Computed values

At the DFT (r2SCAN) level, a Ga atom (bonded to 4 O; to 5 O without the defect; 2.38 Å from the defect) at an O vacancy (charge 0; the missing O was bonded to 2 Ga and 1 Zn; nearest metals Ga at 1.7 Å, Zn at 1.7 Å, Ga at 2.4 Å, Ga at 3.2 Å and Ga at 3.5 Å) in Ga-Zn-O in the amorphous phase (Ga:Zn at. ratio 2:1) (remark: not checked against measurements; a learned potential made the glass; with the core hole its sign may differ) shows an initial-state Ga 1s binding-energy shift (relative to its element's mean in the defect-free film) of 0.38 eV and an initial-state Ga 1s binding-energy shift (relative to the same atom without the defect) of 0.35 eV. At the DFT (r2SCAN) level, a Ga atom (neighbours O at 1.82, 1.84 and 1.95 Å; H at 1.55 Å; nearest metal Ga at 3.12 Å; 1.55 Å from the defect) at an O vacancy holding one H (charge +1; as H on metal; the missing O was bonded to 3 Ga; nearest metals Ga at 1.8 Å, Ga at 2.1 Å, Ga at 2.9 Å, Ga at 3.1 Å and Ga at 3.7 Å) in Ga-Zn-O in the amorphous phase (Ga:Zn at. ratio 5:1) (remark: not checked against measurements; a learned potential made the glass; includes a lasting rearrangement of the glass; without the cell's charged background, about 0.2 eV higher per unit of positive charge; with the core hole its sign may differ) shows an initial-state Ga 1s binding-energy shift (relative to its element's mean in the defect-free film) of -0.14 eV and an initial-state Ga 1s binding-energy shift (relative to the same atom without the defect) of -0.19 eV. According to DFT (r2SCAN), a Ga atom (bonded to 4 O; 3.77 Å from the defect) at an O vacancy (charge 0; the missing O was bonded to 1 In, 2 Ga and 1 Zn; nearest metals Ga at 1.5 Å, Zn at 1.7 Å, Ga at 2.3 Å, In at 2.3 Å and Ga at 3.5 Å) in amorphous In-Ga-Zn oxide (In:Ga:Zn = 1:4:1) (remark: not checked against measurements; a learned potential made the glass; with the core hole its sign may differ) has an initial-state Ga 1s binding-energy shift (relative to its element's mean in the defect-free film) of 0.53 eV and an initial-state Ga 1s binding-energy shift (relative to the same atom without the defect) of -0.01 eV. According to DFT (r2SCAN), a Ga atom (bonded to 4 O; 3.56 Å from the defect) at interstitial H (charge +1; as a hydroxyl; nearest metals Ga at 2.4 Å, Ga at 2.5 Å, Ga at 2.8 Å, Ga at 3.0 Å and Ga at 3.1 Å) in Ga2O3 in the amorphous state (remark: not checked against measurements; a learned potential made the glass; includes a lasting rearrangement of the glass; without the cell's charged background, about 0.2 eV higher per unit of positive charge; with the core hole its sign may differ) has an initial-state Ga 1s binding-energy shift (relative to its element's mean in the defect-free film) of 0.05 eV and an initial-state Ga 1s binding-energy shift (relative to the same atom without the defect) of 0.25 eV. At the DFT (r2SCAN) level, a Ga atom (bonded to 4 O; 2.50 Å from the defect) at an O vacancy (charge 0; the missing O was bonded to 2 Ga and 1 Zn; nearest metals Zn at 1.5 Å, Ga at 1.6 Å, Ga at 2.5 Å, Zn at 3.0 Å and Ga at 3.3 Å) in Ga-Zn-O in the amorphous phase (Ga:Zn at. ratio 1:1) (remark: not checked against measurements; a learned potential made the glass; with the core hole its sign may differ) shows an initial-state Ga 1s binding-energy shift (relative to its element's mean in the defect-free film) of 0.37 eV and an initial-state Ga 1s binding-energy shift (relative to the same atom without the defect) of 0.19 eV. At the DFT (r2SCAN) level, a Ga atom (bonded to 5 O; to 4 O without the defect; 3.71 Å from the defect) at an O vacancy with one H 4.1 Å away (charge +1; as H on metal; the missing O was bonded to 2 Ga and 1 Zn; the metals nearest to the vacant site are Zn at 2.0 Å, Ga at 2.5 Å, Ga at 3.3 Å, In at 3.6 Å and In at 3.7 Å) in low-density non-crystalline InGaZnO4 (mass density 4.75 g/cm³) (remark: not checked against measurements; a learned potential made the glass; includes a lasting rearrangement of the glass; without the cell's charged background, about 0.2 eV higher per unit of positive charge; with the core hole its sign may differ) shows an initial-state Ga 1s binding-energy shift (relative to its element's mean in the defect-free film) of 0.15 eV and an initial-state Ga 1s binding-energy shift (relative to the same atom without the defect) of 0.05 eV. At the DFT (r2SCAN) level, a Ga atom (bonded to 4 O; 3.43 Å from the defect) at interstitial H (charge +1; as a hydroxyl; nearest metals Ga at 2.3 Å, Ga at 2.6 Å, Ga at 2.8 Å, Ga at 2.8 Å and Ga at 2.8 Å) in In-Ga-O in the amorphous phase (In:Ga at. ratio 1:5) (remark: not checked against measurements; a learned potential made the glass; without the cell's charged background, about 0.2 eV higher per unit of positive charge; with the core hole its sign may differ) shows an initial-state Ga 1s binding-energy shift (relative to its element's mean in the defect-free film) of -0.14 eV and an initial-state Ga 1s binding-energy shift (relative to the same atom without the defect) of 0.11 eV. At the DFT (r2SCAN) level, a Ga atom (bonded to 4 O; 2.87 Å from the defect) at an O vacancy (charge +2; the missing O was bonded to 2 Ga; nearest metals Ga at 2.2 Å, Ga at 2.7 Å, Ga at 2.9 Å, In at 3.4 Å and In at 3.5 Å) in In-Ga-O in the amorphous phase (In:Ga at. ratio 1:2) (remark: not checked against measurements; a learned potential made the glass; without the cell's charged background, about 0.2 eV higher per unit of positive charge; with the core hole its sign may differ) shows an initial-state Ga 1s binding-energy shift (relative to its element's mean in the defect-free film) of 0.76 eV and an initial-state Ga 1s binding-energy shift (relative to the same atom without the defect) of 0.62 eV.